compound  space group  case  functional  remark  result
CaP₃  -  thin film exposing the (110) face, ~11 Å thick, outermost P replaced by Sb  vdW-DF2  -  average DOS within approximately ±0.2 eV of the Fermi level 0.478 states/eV per atom
tetragonal Hf₄Ru₃Ir  I4/mmm, No. 139  -  DFT-r2SCAN  -  average DOS within approximately ±0.2 eV of the Fermi level 0.505 states/eV per atom
hexagonal La₃FeGa₃Ge₂(101̄0) slab  P6̄2m, No. 189  12.3 Å slab  DFT-r2SCAN  doubtful  average DOS within approximately ±0.2 eV of the Fermi level 0.247 states/eV per atom
Ge2Te3  P-31m  sheet, 1 layer  r²SCAN+SOC  -  average DOS within approximately ±0.2 eV of the Fermi level 0.447 states/eV per atom
Ti₂SnN  -  thin film exposing the (112̄0) face, ~8 Å thick, indexed on the ordered crystal's axes, outermost Sn replaced by Pb  SOGGA  -  average DOS within approximately ±0.2 eV of the Fermi level 0.649 states/eV per atom
monoclinic TaPtSe₂Te₂  Pm, No. 6  -  optB88-vdW  doubtful: the average over energy may be far from the value at the Fermi level itself, and can even change the other way  average DOS within approximately ±0.2 eV of the Fermi level 0.554 states/eV per atom
monoclinic Y₆BiSe₅(010) slab  C2/m, No. 12  18.4 Å slab  DFT-PBEsol  -  average DOS within approximately ±0.2 eV of the Fermi level 0.460 states/eV per atom
cubic MgAu₂Sn  Fm3̄m, No. 225  -  DFT-HSE06  -  average DOS within approximately ±0.2 eV of the Fermi level 0.245 states/eV per atom; ⟨vF⟩ 12.21 10⁵ m/s
orthorhombic Hf₂IrSi₂(100) slab  Immm, No. 71  5.6 Å slab  HSE12+SOC  -  average DOS within approximately ±0.2 eV of the Fermi level 0.385 states/eV per atom
PdSe  P42/mmc  (101) surface, 9.5 Å film  DFT-PBEsol  -  average DOS within approximately ±0.2 eV of the Fermi level 0.312 states/eV per atom
tetragonal Au₃InSb₂(100) slab  I4/mmm, No. 139  5.9 Å slab  DFT-PBEsol  doubtful  average DOS within approximately ±0.2 eV of the Fermi level 0.556 states/eV per atom
rhombohedral SnSb₃(0001) slab  R3̄m, No. 166  11.0 Å slab  DFT-PBEsol  doubtful  average DOS within approximately ±0.2 eV of the Fermi level 0.382 states/eV per atom
monoclinic Sc₅S₂(001) slab  C2/c, No. 15  15.5 Å slab  DFT-HSE06  -  average DOS within approximately ±0.2 eV of the Fermi level 0.688 states/eV per atom
tetragonal YbAu₂Si₂(100) slab  I4/mmm, No. 139  10.6 Å slab  HSE03  doubtful  average DOS within approximately ±0.2 eV of the Fermi level 0.364 states/eV per atom
BaVS3  Cmc21  -  DFT-PBEsol  -  average DOS within approximately ±0.2 eV of the Fermi level 0.587 states/eV per atom; spin polarization near EF 77.39 %; maximum local spin moment 0.481 μ_B
monoclinic Hf₂ZrV₂Se₁₀  C2/m, No. 12  2D form, layer count 2  BEEF-vdW  -  average DOS within approximately ±0.2 eV of the Fermi level 0.471 states/eV per atom; maximum local spin moment 1.297 μ_B
orthorhombic BaMgAl₂Si  Imm2, No. 44  -  SCAN+rVV10  -  average DOS within approximately ±0.2 eV of the Fermi level 0.253 states/eV per atom
Fe₃Sn  -  thin film exposing the (101̄0) face, ~9 Å thick, outermost Sn replaced by Ge  DFT-HSE06  -  average DOS within approximately ±0.2 eV of the Fermi level 0.309 states/eV per atom; spin polarization near EF -36.75 %; maximum local spin moment 3.073 μ_B
hexagonal Y₂FeCo₃(101̄0) slab  P6₃/mmc, No. 194  13.2 Å slab  DFT-PBEsol  -  average DOS within approximately ±0.2 eV of the Fermi level 1.129 states/eV per atom; spin polarization near EF -45.05 %; maximum local spin moment 2.248 μ_B
orthorhombic CaNi₂P₄(100) slab  Fddd, No. 70  6.4 Å slab  DFT (LDA)  -  average DOS within approximately ±0.2 eV of the Fermi level 0.498 states/eV per atom
TiTaB3  Cmcm  (001) surface, 9.2 Å film  DFT-r2SCAN  -  average DOS within approximately ±0.2 eV of the Fermi level 0.319 states/eV per atom
trigonal Sm₂CN₂O₂(112̄0) slab  P3̄m1, No. 164  9.5 Å slab  DFT-PBEsol  doubtful  average DOS within approximately ±0.2 eV of the Fermi level 1.886 states/eV per atom; spin polarization near EF 100 %
orthorhombic NbW₂  Cmmm, No. 65  -  r²SCAN+SOC  -  average DOS within approximately ±0.2 eV of the Fermi level 0.420 states/eV per atom
rhombohedral AgZn₂Ga  R3m, No. 160  -  DFT-HSE06  -  average DOS within approximately ±0.2 eV of the Fermi level 0.247 states/eV per atom; ⟨vF⟩ 10.92 10⁵ m/s